DFT results

| Compound | Space group | System | Functional | ΔEf [eV/atom] |
|---|---|---|---|---|
| CsBa8O8 | Cmmm, orthorhombic | - | r²SCAN+rVV10 | -2.58 |
| Ba2AuI3 | P2_1/m, monoclinic | - | r²SCAN+rVV10 | -1.71 |
| Mo2Pd | I4/mmm, tetragonal | no spin | DFT-r2SCAN | 0.13 |
| SrCaBiTaO6 | R3, rhombohedral | - | DFT-r2SCAN | -2.81 |
| NiTe2O5 | C2/c, monoclinic | - | r²SCAN+U | -1.20 |
| In2Al4As6H | C2, monoclinic | - | r²SCAN+rVV10 | -0.33 |
| zirconium germanate | I4_1/a, tetragonal | - | DFT-PBEsol | -2.64 |
| Dy2MgSiO6 | P2_1/c, monoclinic | - | DFT-r2SCAN | -3.49 |